SiMe3Cl adsorbed on bare β-Ga2O3(010) (molecular adsorption, coverage 0.73 nm⁻²) was studied in HSE06-D3//r2SCAN+rVV10 (remark: not checked against measurements; the surface is metastable, as it has a lower form; at best metastable, as a reacted form is lower in r2SCAN+rVV10), where its adsorption energy (negative if bound) equals -1.19 eV.
Within DFT-HSE06, the point defect C(O) in cuprite (Cu2O) is found to have a zero phonon line (electron capture at charge 0) of 1.16 eV, a relaxation energy (electron capture at charge 0) of 0.11 eV, a mean phonon energy (electron capture at charge 0) of 34 meV, a classical barrier to nonradiative capture (electron capture at charge 0) of 2.61 eV, an emission peak if radiative (electron capture at charge 0) of 1.06 eV and an emission width at 300 K (electron capture at charge 0) of 0.19 eV.
gaseous HfF4(NCMe) (name: (acetonitrile)tetrafluorohafnium) was studied in ωB97M-V//ωB97X-D3(BJ) (remark: not checked against measurements; probably too low, as the hole spreads too widely), where its vertical ionization energy equals 13.33 eV.
Within r2SCAN+rVV10, the band of the antisymmetric Si-H stretch of SiH3 bonded to Si (one mode per cell) at the reacting site after the step Si2H6(g) → SiH3* + SiH3* (at neighbouring atoms of two dimers in one row (bare Si and bare Ge)) on Si(001)-(2×1) surface terminated with hydrogen except at the reaction site (2.4 nm² supercell) (remark: the product may have lower forms) is found to have a mean length of the stretching bonds of 1.485 Å and a Cartesian force constant between the bond's two atoms (along the bond) of 16.6 eV/Å².
Within DFT-PBEsol, Mo2NiB2 in Immm (r2SCAN structure, axes a < b < c) is found to have a ballistic conductance per area (across the (111) plane) of 0.448 ×10¹⁵ S/m².
a pair of neutral Ge and Pb atoms in vacuum (lowest electronic state found, head-on collision, vs. center-of-mass energy) was studied in scalar-relativistic r2SCAN (remark: not checked against measurements), where its distance of closest approach (at 300 eV) equals 0.934 Å, its distance of closest approach (at 1000 eV) equals 0.692 Å and its distance of closest approach (at 3000 eV) equals 0.508 Å.
Within harmonic transition-state theory on optB88-vdW//rev-vdW-DF2, Mo(CH3)Cl* dissociation to Mo(CH3)* + Cl* at the (110) surface of molybdenum (remark: the same calculation in rev-vdW-DF2 missed its lab check on barriers; an earlier saddle may be higher) is found to have a log10 of the forward rate constant in s⁻¹ (200 °C) of 8.6, a log10 of the forward rate constant in s⁻¹ (300 °C) of 9.3, a log10 of the forward rate constant in s⁻¹ (400 °C) of 9.8 and a log10 of the backward rate constant in s⁻¹ (300 °C, per site at unit coverages) of 11.4.
Within DFT-r2SCAN, the point defect Os(Zr) in m-ZrO2 (overall spin moment 1 μB when the defect charge is +3, 2 μB when it is +2) (remark: the host also self-traps holes; such barriers missed their lab check, and real ones can be far lower) is found to have a classical capture barrier from the configuration-coordinate curves (hole capture at charge +2) of 0.08 eV and a Marcus capture barrier (hole capture at charge +2) of 0.09 eV.
Within B3LYP-D4/C-PCM, the third intermediate in the aqueous cleavage of the Si-O bond of Si(NH2)3-OSiH3 (a cluster model of silicon oxynitride) by acid hydrolysis with H3O⁺ (3 further explicit waters, etchant at 1 mol/L, associative path; at this point: adduct) is found to have a Si-O distance (bond to the leaving group) of 1.724 Å.
A Zn atom (neighbours O at 1.89, 1.95 and 1.97 Å; nearest metal Ga at 2.55 Å; 5.38 Å from the defect) at an O vacancy holding one H (charge 0; as H on metal; the missing O was bonded to 2 Ga and 1 Zn; nearest metals Zn at 1.6 Å, Ga at 1.8 Å, Zn at 3.0 Å, Ga at 3.0 Å and Zn at 3.4 Å) in amorphous gallium zinc oxide with an atomic Ga:Zn ratio of 1:2 was studied in HSE06 on r2SCAN geometries (remark: a learned potential made the glass; this form is never the stable one in HSE06), where its net s spin on the atom (in its PAW sphere) equals 0.046 electrons, its net p spin on the atom (in its PAW sphere) equals 0.065 electrons and its net d spin on the atom (in its PAW sphere) equals 0.015 electrons.
A Ga atom (bonded to 3 C, and to 3 Cu of the surface) of intact adsorbed GaEt3 on adsorbate-free Cu(111) (coverage = 1.14/nm2) was studied in PBEsol ΔSCF on r2SCAN+rVV10 geometries (remark: its lab check passed, but had no case like this; its calibration, in a metal, may not carry over), where its core-level Ga 2p3/2 binding energy (from the Fermi level, calibrated to one measured line) equals 1115.49 eV.
Within transition-state theory on ωB97M-V//r2SCAN+rVV10, MoF6 adsorbed on amorphous Ta2O5 with 4.7 OH/nm² (supercell area 1.27 nm², p_gas = 10 Pa) (remark: not checked against measurements; includes a surface proton's move; one patch of a glass that a learned potential made; the slab has a lower form) is found to have a log10 of the equilibrium fractional coverage by the intact molecule, ignoring reactions (250 °C) of -0.3.
The reaction [C4H10O3P]* + Mo(PhEt)2 → [C4H10O3P]Mo(PhEt)* + PhEt (Mo(PhEt)2 = bis(ethylbenzene)molybdenum) at a full inhibitor layer of butylphosphonic acid (bound by BuPO3H2 + OH* → PC4H10O3* + H2O; 5.4 per nm²) on amorphous Al2O3 with 7.2 OH/nm² (supercell area 1.11 nm², p_gas = 10 Pa) was studied in transition-state theory on r2SCAN+rVV10 (remark: not checked against measurements; crowded by its periodic images; from a constrained structure, not a true saddle; one patch of a glass that a learned potential made; the constraint may raise the top; the reference layer relaxed to a lower form; the separated products may be too high; the slab has a lower form; with estimated vibrations), where its log10 of the net rate per site in s⁻¹, ignoring competing reactions (150 °C) equals -40.4, its log10 of the net rate per site in s⁻¹, ignoring competing reactions (250 °C) equals -33.2 and its log10 of the net rate per site in s⁻¹, ignoring competing reactions (350 °C) equals -28.2.
the gas-phase ligand exchange Ir(acac)(CO)2 + SiH3N(CH3)2 → Ir(N(CH3)2)(CO)2 + SiH3OC(CH3)(CHC(CH3)(O)) (acac: acetylacetonate) was studied in PBE0-D3(BJ)//ωB97X-D3(BJ) (remark: not checked against measurements), where its reaction enthalpy at 298 K equals 125.5 kJ/mol.
Within r2SCAN + transition-state theory, V_O defect in amorphous In-Ga oxide, In/Ga = 1/2 (S1 (180-atom structural model)) (remark: a learned potential made the glass; not checked against measurements; a lower path may be missing) is found to have a log10 of the defect's diffusivity in cm²/s (at 100 °C, Fermi level at the conduction band minimum, with trapping at charge 0) of -16.0, a log10 of the defect's diffusivity in cm²/s (at 200 °C, Fermi level at the conduction band minimum, with trapping at charge 0) of -12.7, a log10 of the defect's diffusivity in cm²/s (at 300 °C, Fermi level at the conduction band minimum, with trapping at charge 0) of -10.5 and a log10 of the defect's diffusivity in cm²/s (at 400 °C, Fermi level at the conduction band minimum, with trapping at charge 0) of -9.0.
a freestanding (101)-oriented rutile SnO2 (P42/mnm) film 6 cation layers thick (1 HCl(ads) per side per cell, cell area 27 Å²) was studied in r2SCAN+rVV10 (remark: not checked against measurements), where its surface stress along the cell's 4.75 Å edge (positive if tensile) equals -0.14 N/m, its surface stress perpendicular to the cell's 4.75 Å edge (positive if tensile) equals 0.98 N/m and its magnitude of the shear surface stress along the cell's 4.75 Å edge equals 1.30 N/m.
a Si dangling bond (backed by two C and one N) near the interface of nitrided SiO2 on 4H-SiC(11-20) (0.6 Å into the 4H-SiC from interface 1, total charge 0, reaction: Si-H + HF → Si-F + H2) was studied in DFT-r2SCAN (remark: one path at one site in one model; not checked against measurements), where its forward barrier equals 1.21 eV.
gaseous CI3⁻ (anion of: triiodomethyl radical) was studied in ωB97M-V//ωB97X-D3(BJ), where its ground-state spin multiplicity equals 1.
The initial uptake of HfCl4 with no inhibitor on bare Cu(111) versus α-cristobalite SiO2(101) with 4.9 Si-H per nm² (at 10 Pa precursor) was studied in transition-state theory on rev-vdW-DF2//r2SCAN+rVV10 (no better than guessing on published processes) (remark: this method missed its lab check on sticking probabilities; first steps on ideal surfaces, not a film's selectivity; the limits are for a further step that takes 1 s or no time; this approach missed its lab check on selectivity), where its lower limit of log10 of the uptake rate on Cu(111) over that on H-terminated cristobalite (150 °C) equals 6.2, its lower limit of log10 of the uptake rate on Cu(111) over that on H-terminated cristobalite (250 °C) equals 2.8, its lower limit of log10 of the uptake rate on Cu(111) over that on H-terminated cristobalite (350 °C) equals 0.5, its upper limit of log10 of the uptake rate on Cu(111) over that on H-terminated cristobalite (150 °C) equals 27.5, its upper limit of log10 of the uptake rate on Cu(111) over that on H-terminated cristobalite (250 °C) equals 25.6 and its upper limit of log10 of the uptake rate on Cu(111) over that on H-terminated cristobalite (350 °C) equals 24.2.
the reaction Ir(cyclo[CCH2CH2CHCHCH2CH2CH])* → Ir* + cyclo[CCH2CH2CHCHCH2CH2CH]* on Si-terminated IrSi(011) (axes b < a < c) was studied in RPBE//rev-vdW-DF2 (remark: only an estimate, as no saddle converged; the top lies below the separated reactants or products), where its activation barrier from the adsorbed reactant equals 1.18 eV.
Within r2SCAN-D4/SMD//B3LYP-D4, the aqueous cleavage of the Ge-S bond of Ge(OH)3-SGeH3 (a cluster model of sulfur-passivated germanium) by acid hydrolysis with H3O⁺ (3 further explicit waters, etchant at 1 mol/L, associative path) (remark: this method missed its lab check; probably too high, as the hydronium must stay beside the bond) is found to have a Gibbs energy barrier at 25 °C (largest rise from the reactants or any minimum reached first) of 88.2 kJ/mol and a log10 of the Eyring rate per bond in s⁻¹ (25 °C, 1 mol/L of etchant) of -2.7.
Within r2SCAN-D4/SMD//B3LYP-D4, the aqueous cleavage of the Si-O bond of Si(OH)-O at a corner of the prism Si6O9, on the edge between its two triangles, whose other corners bear H (a cluster model of SiO2) by H3PO4 (3 further explicit waters, etchant at 1 mol/L, associative path) (remark: this method missed its lab check; the change with temperature is unreliable) is found to have a log10 of the Eyring rate per bond in s⁻¹ (80 °C, 1 mol/L of etchant) of -0.5 and a log10 of the Eyring rate per bond in s⁻¹ (160 °C, 1 mol/L of etchant) of -0.1.
Within ωB97M-V//ωB97X-D3(BJ), the splitting of HF(g) into atomic fluorine and atomic hydrogen (remark: not checked against measurements) is found to have a bond dissociation energy at 0 K of 5.75 eV.
Within harmonic transition-state theory on RPBE//rev-vdW-DF2, H transfer to the surface, SiHOC(CH3)(CHC(CH3)(O))* → SiOC(CH3)(CHC(CH3)(O))* + H*, on Ni/Si-terminated NiSi(111) (remark: the saddle has no imaginary mode on a rigid slab; the saddle is mainly another motion than the bond's breaking) is found to have a log10 of the forward rate constant in s⁻¹ (200 °C) of 4.4, a log10 of the forward rate constant in s⁻¹ (300 °C) of 5.7 and a log10 of the forward rate constant in s⁻¹ (400 °C) of 6.6.
gaseous MoOS⁻ (quartet, anion of: oxosulfidomolybdenum) was studied in ωB97X-D3(BJ), where its zero-point energy equals 0.101 eV.
Within r2SCAN+rVV10, a free-standing (112) film of 8 cation layers cut from tetragonal (P42/nmc) Hf0.5Zr0.5O2 (indexed on a 3.6 × 3.6 × 5.2 Å cell, Hf and Zr in alternate planes, with 3 × (O replaced by 2 F) on each face per 37 Å² cell) (remark: not checked against measurements; the film left that phase as it relaxed, and what it became depends on the search; the k-mesh can miss a band edge) is found to have an ionisation energy (mean of both faces) of 9.79 eV, an electron affinity (mean of both faces) of 4.96 eV and a computed band gap (counting any surface states) of 4.84 eV.
Within ωB97X-D3(BJ), gaseous NbOCl⁺ (doublet, cation of: chlorooxoniobium) is found to have a Nb-O distance of 1.641 Å, a Nb-Cl distance of 2.221 Å and a Cl-Nb-O angle of 111 degrees.
a 4-atom W cluster on monolayer MoTe2 (unreacted with the surface) was studied in rev-vdW-DF2 (remark: the same calculation in r2SCAN+rVV10 missed its lab check; rests on an intact structure that is metastable against reacting with the surface), where its energy of the heaped or upright form less the flat-lying form equals -0.84 eV.
The coherent twin boundary on (111) in Pt in Fm-3m (under 2% tensile biaxial strain in the plane) was studied in DFT-r2SCAN (remark: not checked against measurements), where its fault energy equals 201 mJ/m².
Within rev-vdW-DF2, loss of one H atom from adsorbed CH3CNCH3 to the surface, forming CH3NCCH2* and H*, on Al-terminated RuAl(100) (remark: not checked against measurements) is found to have a reaction energy (each species adsorbed separately) of 0.20 eV.
Mo:ZrO2, monoclinic P21/c, with Mo on 12.5% and compensating vacancies on 6.25% of the cation sites (stress-free, Zr26Mo4O64 SQS supercell, one configuration) was studied in r2SCAN+rVV10, where its monoclinic angle equals 98.6 degrees and its volume per cation site equals 34.79 Å³.
gaseous Mo(OEt) (name: ethoxomolybdenum) was studied in ωB97X-D3(BJ), where its Mo-O distance equals 1.916 Å.